Relaxed structures from a DFT study of these cases:
- a bilayer of α-In2Se3-type In2S3 (fourfold side down) on α-In2Se3-type In2S3 (fourfold side up) in AcBbA BcCaB stacking; under a vertical pressure of 8 GPa, sites lettered from the bottom, anions in capitals
- a bilayer of α-In2Se3-type In2S3 (fourfold side down) on α-In2Se3-type In2S3 (fourfold side up) midway between AcBbA BcCaB and AcBbA CaAbC stacking; under a vertical pressure of 8 GPa, sites lettered from the bottom, anions in capitals
- a bilayer of α-In2Se3-type In2S3 (fourfold side down) on α-In2Se3-type In2S3 (fourfold side up) in AcBbA AbBcA stacking; under a vertical pressure of 8 GPa, sites lettered from the bottom, anions in capitals
- a bilayer of α-In2Se3-type In2S3 (fourfold side down) on α-In2Se3-type In2S3 (fourfold side up) sliding from AcBbA BcCaB to AcBbA CaAbC stacking; under a vertical pressure of 8 GPa, sites lettered from the bottom, anions in capitals

They can include metastable forms, forms that only their symmetry keeps from distorting, and reference structures, such as a clean host or a free molecule. Many lattices were held, and may come from another functional.

A free-standing sheet (4 In and 6 S atoms), relaxed in r2SCAN+rVV10 under a vertical pressure of 8 GPa:
10
Lattice="3.3495 -1.9338 0 3.3495 1.9338 0 0 0 30" pbc="T T F"
S 0 0 7.34
In 4.466 0 8.475
S 2.233 0 10.024
In 2.233 0 12.365
S 0 0 13.442
S 0 0 16.558
In 2.233 0 17.635
S 2.233 0 19.976
In 4.466 0 21.525
S 0 0 22.66

A free-standing sheet (4 In and 6 S atoms), relaxed in r2SCAN+rVV10 with the layers' lateral shift held under a vertical pressure of 8 GPa:
10
Lattice="3.3495 -1.9338 0 3.3495 1.9338 0 0 0 30" pbc="T T F"
S 0.981 0 8.069
In 5.446 0 9.183
S 3.373 0 10.865
In 0.678 0 12.614
S 5.152 0 13.748
S 0.088 0 16.228
In 2.246 0 17.356
S 3.947 0 19.162
In 6.363 0 20.829
S 1.871 0 21.947

A free-standing sheet (4 In and 6 S atoms), relaxed in r2SCAN+rVV10 under a vertical pressure of 8 GPa:
10
Lattice="3.3495 -1.9338 0 3.3495 1.9338 0 0 0 30" pbc="T T F"
S 0 0 7.709
In 4.466 0 8.844
S 2.233 0 10.394
In 2.233 0 12.734
S 0 0 13.806
S 2.233 0 16.198
In 4.466 0 17.265
S 4.466 0 19.605
In 0 0 21.155
S 2.233 0 22.289

A free-standing sheet (4 In and 6 S atoms), relaxed in r2SCAN+rVV10 with the layers' lateral shift held under a vertical pressure of 8 GPa:
10
Lattice="3.3495 -1.9338 0 3.3495 1.9338 0 0 0 30" pbc="T T F"
S 0.89 0 8.16
In 5.372 0 9.276
S 2.946 0 10.971
In 0.971 0 12.683
S 5.452 0 13.812
S 1.353 0 16.19
In 3.582 0 17.321
S 6.108 0 19.027
In 1.457 0 20.724
S 3.688 0 21.836

A free-standing sheet (4 In and 6 S atoms), relaxed in r2SCAN+rVV10 with the layers' lateral shift held under a vertical pressure of 8 GPa:
10
Lattice="3.3495 -1.9338 0 3.3495 1.9338 0 0 0 30" pbc="T T F"
S 6.532 0 7.678
In 4.288 0 8.812
S 2.079 0 10.368
In 2.5 0 12.674
S 0.231 0 13.75
S 3.58 0 16.25
In 5.85 0 17.326
S 5.429 0 19.632
In 0.939 0 21.188
S 3.183 0 22.322

A free-standing sheet (4 In and 6 S atoms), relaxed in rev-vdW-DF2 under a vertical pressure of 8 GPa:
10
Lattice="3.3693 -1.9453 0 3.3693 1.9453 0 0 0 31" pbc="T T F"
S 0 0 7.832
In 4.492 0 8.978
S 2.246 0 10.515
In 2.246 0 12.871
S 0 0 13.964
S 0 0 17.036
In 2.246 0 18.129
S 2.246 0 20.485
In 4.492 0 22.022
S 0 0 23.168

A free-standing sheet (4 In and 6 S atoms), relaxed in rev-vdW-DF2 with the layers' lateral shift held under a vertical pressure of 8 GPa:
10
Lattice="3.3693 -1.9453 0 3.3693 1.9453 0 0 0 31" pbc="T T F"
S 0.995 0 8.601
In 5.488 0 9.725
S 3.404 0 11.402
In 0.669 0 13.152
S 5.167 0 14.306
S 0.075 0 16.679
In 2.238 0 17.832
S 3.985 0 19.616
In 6.41 0 21.28
S 1.892 0 22.408

A free-standing sheet (4 In and 6 S atoms), relaxed in rev-vdW-DF2 under a vertical pressure of 8 GPa:
10
Lattice="3.3693 -1.9453 0 3.3693 1.9453 0 0 0 31" pbc="T T F"
S 0 0 8.217
In 4.492 0 9.363
S 2.246 0 10.9
In 2.246 0 13.256
S 0 0 14.345
S 2.246 0 16.661
In 4.492 0 17.743
S 4.492 0 20.098
In 0 0 21.636
S 2.246 0 22.782

A free-standing sheet (4 In and 6 S atoms), relaxed in rev-vdW-DF2 with the layers' lateral shift held under a vertical pressure of 8 GPa:
10
Lattice="3.3693 -1.9453 0 3.3693 1.9453 0 0 0 31" pbc="T T F"
S 0.896 0 8.697
In 5.405 0 9.823
S 2.973 0 11.514
In 0.97 0 13.216
S 5.48 0 14.366
S 1.362 0 16.639
In 3.608 0 17.787
S 6.142 0 19.483
In 1.465 0 21.177
S 3.709 0 22.298

A free-standing sheet (4 In and 6 S atoms), relaxed in rev-vdW-DF2 with the layers' lateral shift held under a vertical pressure of 8 GPa:
10
Lattice="3.3693 -1.9453 0 3.3693 1.9453 0 0 0 31" pbc="T T F"
S 6.535 0 8.202
In 4.273 0 9.346
S 2.054 0 10.892
In 2.575 0 13.196
S 0.285 0 14.291
S 3.655 0 16.709
In 5.945 0 17.804
S 5.424 0 20.108
In 0.904 0 21.654
S 3.166 0 22.798

A free-standing sheet (4 In and 6 S atoms), relaxed in optB86b-vdW under a vertical pressure of 8 GPa:
10
Lattice="3.3621 -1.9411 0 3.3621 1.9411 0 0 0 31" pbc="T T F"
S 0 0 7.825
In 4.483 0 8.975
S 2.241 0 10.513
In 2.241 0 12.868
S 0 0 13.965
S 0 0 17.035
In 2.241 0 18.132
S 2.241 0 20.487
In 4.483 0 22.025
S 0 0 23.175

A free-standing sheet (4 In and 6 S atoms), relaxed in optB86b-vdW with the layers' lateral shift held under a vertical pressure of 8 GPa:
10
Lattice="3.3621 -1.9411 0 3.3621 1.9411 0 0 0 31" pbc="T T F"
S 0.994 0 8.595
In 5.476 0 9.723
S 3.388 0 11.399
In 0.673 0 13.145
S 5.159 0 14.302
S 0.068 0 16.684
In 2.227 0 17.84
S 3.985 0 19.618
In 6.398 0 21.282
S 1.891 0 22.414

A free-standing sheet (4 In and 6 S atoms), relaxed in optB86b-vdW under a vertical pressure of 8 GPa:
10
Lattice="3.3621 -1.9411 0 3.3621 1.9411 0 0 0 31" pbc="T T F"
S 0 0 8.208
In 4.483 0 9.358
S 2.241 0 10.897
In 2.241 0 13.252
S 0 0 14.344
S 2.241 0 16.662
In 4.483 0 17.748
S 4.483 0 20.102
In 0 0 21.64
S 2.241 0 22.79

A free-standing sheet (4 In and 6 S atoms), relaxed in optB86b-vdW with the layers' lateral shift held under a vertical pressure of 8 GPa:
10
Lattice="3.3621 -1.9411 0 3.3621 1.9411 0 0 0 31" pbc="T T F"
S 0.891 0 8.694
In 5.386 0 9.824
S 2.991 0 11.513
In 0.962 0 13.208
S 5.459 0 14.362
S 1.36 0 16.64
In 3.603 0 17.792
S 6.12 0 19.486
In 1.464 0 21.178
S 3.704 0 22.304

A free-standing sheet (4 In and 6 S atoms), relaxed in optB86b-vdW with the layers' lateral shift held under a vertical pressure of 8 GPa:
10
Lattice="3.3621 -1.9411 0 3.3621 1.9411 0 0 0 31" pbc="T T F"
S 6.505 0 8.199
In 4.248 0 9.346
S 2.034 0 10.896
In 2.596 0 13.19
S 0.307 0 14.29
S 3.669 0 16.71
In 5.958 0 17.81
S 5.396 0 20.104
In 0.886 0 21.654
S 3.143 0 22.801

A free-standing sheet (4 In and 6 S atoms), relaxed in LDA under a vertical pressure of 8 GPa:
10
Lattice="3.3121 -1.9122 0 3.3121 1.9122 0 0 0 30" pbc="T T F"
S 0 0 7.419
In 4.416 0 8.558
S 2.208 0 10.07
In 2.208 0 12.399
S 0 0 13.488
S 0 0 16.512
In 2.208 0 17.601
S 2.208 0 19.93
In 4.416 0 21.442
S 0 0 22.581

A free-standing sheet (4 In and 6 S atoms), relaxed in LDA with the layers' lateral shift held under a vertical pressure of 8 GPa:
10
Lattice="3.3121 -1.9122 0 3.3121 1.9122 0 0 0 30" pbc="T T F"
S 0.984 0 8.193
In 5.402 0 9.31
S 3.342 0 10.961
In 0.654 0 12.685
S 5.075 0 13.836
S 0.051 0 16.156
In 2.18 0 17.309
S 3.939 0 19.049
In 6.31 0 20.691
S 1.872 0 21.81

A free-standing sheet (4 In and 6 S atoms), relaxed in LDA under a vertical pressure of 8 GPa:
10
Lattice="3.3121 -1.9122 0 3.3121 1.9122 0 0 0 30" pbc="T T F"
S 0 0 7.808
In 4.416 0 8.947
S 2.208 0 10.46
In 2.208 0 12.789
S 0 0 13.876
S 2.208 0 16.13
In 4.416 0 17.21
S 4.416 0 19.539
In 0 0 21.051
S 2.208 0 22.19

A free-standing sheet (4 In and 6 S atoms), relaxed in LDA with the layers' lateral shift held under a vertical pressure of 8 GPa:
10
Lattice="3.3121 -1.9122 0 3.3121 1.9122 0 0 0 30" pbc="T T F"
S 0.815 0 8.294
In 5.237 0 9.409
S 3.249 0 11.093
In 0.862 0 12.744
S 5.293 0 13.9
S 1.341 0 16.102
In 3.551 0 17.251
S 6.034 0 18.918
In 1.439 0 20.588
S 3.645 0 21.702

A free-standing sheet (4 In and 6 S atoms), relaxed in LDA with the layers' lateral shift held under a vertical pressure of 8 GPa:
10
Lattice="3.3121 -1.9122 0 3.3121 1.9122 0 0 0 30" pbc="T T F"
S 6.449 0 7.78
In 4.228 0 8.917
S 2.039 0 10.438
In 2.493 0 12.726
S 0.248 0 13.818
S 3.56 0 16.182
In 5.805 0 17.274
S 5.351 0 19.562
In 0.916 0 21.083
S 3.137 0 22.22

A free-standing sheet (4 In and 6 S atoms), relaxed in r2SCAN+rVV10 with the layers' lateral shift held under a vertical pressure of 8 GPa:
10
Lattice="3.3495 -1.9338 0 3.3495 1.9338 0 0 0 30" pbc="T T F"
S 3.042 1.653 7.774
In 4.143 -0.298 8.903
S 1.978 -0.24 10.493
In 2.703 0.432 12.644
S 3.765 -1.546 13.737
S 3.765 0.096 16.263
In 6.053 0.051 17.356
S 5.328 0.723 19.507
In 4.143 -1.152 21.097
S 3.042 0.765 22.226
